Simulation summary

* ZnBiO2I (I4mm): SOGGA11 (remark: doubtful: it relaxed to a cell whose proportions differ from the given one's by over 8%) volume 24.9 Å³ per atom